Interstitial carbon diffusion in Re (rhenium) [P6₃/mmc, #194] was studied in PBEsol on rescaled r²SCAN geometries (remark: the same calculation in r2SCAN missed its lab check on diffusivities), where its migration barrier for diffusion in three dimensions (without zero-point energy) equals 2.92 eV and its migration barrier for diffusion in three dimensions (with zero-point energy from r2SCAN) equals 2.88 eV. C migration by the interstitial mechanism in TiAlN2 [I41/amd] (at rest C takes a site of N and pushes that atom out) was studied in PBEsol on rescaled r²SCAN geometries (remark: not checked against measurements), where its migration barrier for diffusion in three dimensions (without zero-point energy) equals 2.33 eV and its migration barrier for diffusion in three dimensions (with zero-point energy from r2SCAN) equals 2.28 eV. Within DFT-r2SCAN, B migration by the interstitial mechanism in Nb4N3 [I4/mmm] (on the way B takes a site of N and pushes that atom out) (remark: not checked against measurements; a lower path may have been missed) is found to have a migration barrier for diffusion in three dimensions (without zero-point energy) of 4.65 eV and a migration barrier for diffusion in three dimensions (with zero-point energy) of 4.62 eV. Interstitial carbon diffusion in MoN (molybdenum mononitride) [Pnma, #62] (at rest C takes a site of N and pushes that atom out) was studied in RPBE on rescaled r²SCAN geometries (remark: not checked against measurements; a lower path may have been missed; reaching this path from the most stable site may cost more), where its migration barrier for diffusion in three dimensions (without zero-point energy) equals 3.73 eV and its migration barrier for diffusion in three dimensions (with zero-point energy from r2SCAN) equals 3.71 eV. Interstitial bromine diffusion in RhAl (rhodium aluminide) [Pm-3m, #221] was studied in DFT-r2SCAN (remark: not checked against measurements; the small cell strains the interstitial, raising its energy; the small cell strains the saddle, raising its energy), where its migration barrier for diffusion in three dimensions (without zero-point energy) equals 0.70 eV and its migration barrier for diffusion in three dimensions (with zero-point energy) equals 0.69 eV. Within RPBE on rescaled r²SCAN geometries, interstitial helium diffusion in ZrSi₂ (zirconium disilicide) [Cmcm, #63] (remark: not checked against measurements; reaching this path from the most stable site may cost more) is found to have a migration barrier for diffusion in three dimensions (without zero-point energy) of 1.88 eV and a migration barrier for diffusion in three dimensions (with zero-point energy from r2SCAN) of 1.85 eV. Ar migration by the interstitial mechanism in Ti5Si3 [P63/mcm] was studied in r²SCAN+rVV10 on rescaled r²SCAN geometries (remark: not checked against measurements), where its migration barrier for diffusion in three dimensions (without zero-point energy) equals 6.09 eV and its migration barrier for diffusion in three dimensions (with zero-point energy from r2SCAN) equals 6.09 eV. Within r²SCAN+rVV10 on rescaled r²SCAN geometries, Cl migration by the interstitial mechanism in Ni3Si [Pm-3m] (remark: not checked against measurements; the small cell strains the interstitial, raising its energy; the small cell strains the saddle, raising its energy; reaching this path from the most stable site may cost more) is found to have a migration barrier for diffusion in three dimensions (without zero-point energy) of 0.14 eV and a migration barrier for diffusion in three dimensions (with zero-point energy from r2SCAN) of 0.12 eV.